Calculations on GaRhO3 [R-3] (T/K = 600) with DFT-r2SCAN yield a frequency at which the normalised accumulated lattice thermal conductivity for 100 nm crystallites reaches 50% of 105 cm-1 and a frequency at which the normalised accumulated lattice thermal conductivity for 100 nm crystallites reaches 90% of 237 cm-1. With DFT-r2SCAN, we obtain for Li3TaO4 [P2/c] (T/K = 300) a frequency below which phonons contribute 50% of κL of 45 cm-1 and a frequency below which phonons contribute 90% of κL of 104 cm-1. Calculations on Si 2p3/2 in Zr3Cu4Si2 [P-62m] with DFT-HSE06 yield a XPS binding energy referenced to EF of 98.51 eV. Calculations on GePS [Pnna] with r2SCAN+rVV10 yield a phonon free energy Fph(50 K) of 45 meV per atom, a phonon free energy Fph(100 K) of 42 meV per atom, a phonon free energy Fph(200 K) of 28 meV per atom, a phonon free energy Fph(298 K) of 4 meV per atom, a phonon free energy Fph(600 K) of -108 meV per atom and a phonon free energy Fph(1000 K) of -315 meV per atom. Calculations on Cu2MnSnTe3S [Cm] with r2SCAN+rVV10 yield a phonon free energy Fph(50 K) of 25 meV per atom, a phonon free energy Fph(100 K) of 18 meV per atom, a phonon free energy Fph(200 K) of -7 meV per atom, a phonon free energy Fph(298 K) of -43 meV per atom, a phonon free energy Fph(600 K) of -197 meV per atom and a phonon free energy Fph(1000 K) of -462 meV per atom. With DFT-r2SCAN, we obtain for Ti3Se [Cmcm] a cell volume per atom of 16.3 Å3/atom. Calculations on AgGa5Se4S4 [P-42m] (T/K = 300) with DFT-r2SCAN yield a frequency at which the normalised accumulated lattice thermal conductivity for 100 nm crystallites reaches 50% of 54 cm-1 and a frequency at which the normalised accumulated lattice thermal conductivity for 100 nm crystallites reaches 90% of 113 cm-1. With DFT-r2SCAN, we obtain for CeScS3 [Pnma] a closest Sc–S contact distance of 2.54 Å and a closest Ce–S contact distance of 2.83 Å.